Computed values

Calculations on SnRbP [P6_3mc, #186] with r2SCAN+rVV10 yield a calculated E_gap of 1.05 eV. Calculations on Ga4Al6Sn [I4/mmm] with GGA-PBE yield a calculated E_gap of 0.00 eV.